Calculated properties

In experiments on CoPt (CuAuI type, P4/mmm) at ambient pressure, the ordered moment is 1.6 μB (for Co, atomically ordered). At the PBEsol level, Bh CoPt [P-6m2] (at 2 GPa) shows a density of states within about 0.2 eV of the Fermi level of 0.983 states/eV per atom, a mean Fermi velocity of 3.691 10⁵ m/s, a spin polarisation near the Fermi level of -63.84 % and a largest spin moment on one atom of 1.884 μB.
According to PBEsol, NbW2CN2 [C2] (+0.75% shear strain between [100] and [010]) has a density of states within about 0.2 eV of the Fermi level of 0.299 states/eV per atom, an energy relative to the unstrained cell of 0.417 meV/atom and a shear stress of 1.733 GPa.
At the PBEsol level, Mg5In intermetallic [P-62m] (+2.4% biaxial strain in the (0001) plane) (remark: doubtful) shows a density of states within about 0.2 eV of the Fermi level of 0.423 states/eV per atom.
At the GFN1-xTB (tight binding) level, C5 Si4 Ta1 [R3m] shows a density of states within about 0.2 eV of the Fermi level of 0.321 states/eV per atom, a shear modulus (Hill average) of 97.86 GPa, a Young's modulus (Hill average) of 249.6 GPa, an elastic constant C11 of 348.4 GPa, an elastic constant C12 of 117.8 GPa and an elastic constant C13 of 90.08 GPa.
At the PBEsol level, BaCr2SnO6 (barium chromium tin oxide) [P4/mmm] shows a density of states within about 0.2 eV of the Fermi level of 0.504 states/eV per atom, a spin polarisation near the Fermi level of 96.49 % and a largest spin moment on one atom of 1.954 μB.
At the PBE+D3 level, C3 Ge2 Si5 [R3m] (+1% biaxial strain in the (0001) plane) shows a density of states within about 0.2 eV of the Fermi level of 0.219 states/eV per atom.
At the rev-vdW-DF2 level, Cl1 Ga2 Sb1 [P-6m2] shows a density of states within about 0.2 eV of the Fermi level of 0.248 states/eV per atom.
According to r²SCAN, Sn5C3 [R3m] (at 2 GPa) has a density of states within about 0.2 eV of the Fermi level of 0.318 states/eV per atom.
According to PBEsol, Ti2PdNiSi4 (titanium palladium nickel silicide) [Pm] (+3.6% uniaxial strain along [001], other dimensions held) has a density of states within about 0.2 eV of the Fermi level of 0.504 states/eV per atom, an energy relative to the unstrained cell of 9.322 meV/atom and a uniaxial stress, positive in tension of 5.806 GPa.
At the PBE level, a free-standing 2D crystal of Re1 S1 Se1 (on the lattice of VSSe) shows a density of states within about 0.2 eV of the Fermi level of 0.362 states/eV per atom.
At the r²SCAN level, CrMoN2 (chromium molybdenum nitride) [P-3m1] (remark: doubtful) shows a density of states within about 0.2 eV of the Fermi level of 0.640 states/eV per atom and a mean Fermi velocity of 4.577 10⁵ m/s.
According to r²SCAN, AuCu3 intermetallic [R-3m] has a density of states within about 0.2 eV of the Fermi level of 0.285 states/eV per atom and a mean Fermi velocity of 11.22 10⁵ m/s.
According to PBEsol, TaAl3 intermetallic [Imm2] has a density of states within about 0.2 eV of the Fermi level of 0.383 states/eV per atom and a mean Fermi velocity of 6.613 10⁵ m/s.
At the optB88-vdW level, Mo2 S3 Se3 Ti1 [P3m1] shows a density of states within about 0.2 eV of the Fermi level of 0.135 states/eV per atom.
At the PBEsol level, CoB (cobalt boride) [Pnma] (-2.25% biaxial strain in the (001) plane) (remark: doubtful) shows a density of states within about 0.2 eV of the Fermi level of 0.132 states/eV per atom.
At the WC level, Ti2SiSn [Pmmm] shows a density of states within about 0.2 eV of the Fermi level of 0.655 states/eV per atom.
According to LDA, ZrMoCN [P3m1] has a density of states within about 0.2 eV of the Fermi level of 0.687 states/eV per atom and a mean Fermi velocity of 3.272 10⁵ m/s.
According to WC, hexagonal close-packed Ag has a density of states within about 0.2 eV of the Fermi level of 0.279 states/eV per atom and a mean Fermi velocity of 13.37 10⁵ m/s.
According to PBEsol, Ta2W2Mo3 [C2/m] has a density of states within about 0.2 eV of the Fermi level of 0.437 states/eV per atom.
According to PBE, Ta4WC5 (tantalum tungsten carbide) [R-3m] (-0.75% biaxial strain in the (0001) plane) has a density of states within about 0.2 eV of the Fermi level of 0.338 states/eV per atom, an energy relative to the unstrained cell of 2.365 meV/atom and a mean in-plane stress, positive in tension of -4.498 GPa.
At the PBEsol level, Si1 Sn1 Te1 [P4/nmm] (+2.4% biaxial strain in the (001) plane) shows a density of states within about 0.2 eV of the Fermi level of 0.429 states/eV per atom.
At the LDA level, CoAuBi4 intermetallic [C2/m] shows a density of states within about 0.2 eV of the Fermi level of 0.621 states/eV per atom.
At the r²SCAN level, TaWSi4 [Cmmm] (-1.5% uniaxial strain along [001]) shows a density of states within about 0.2 eV of the Fermi level of 0.224 states/eV per atom, an energy relative to the unstrained cell of 4.580 meV/atom and a uniaxial stress, positive in tension of -6.936 GPa.
According to SCAN, TaTiSi4 (tantalum titanium silicide) [F222] (at 2.5 GPa) has a density of states within about 0.2 eV of the Fermi level of 0.241 states/eV per atom.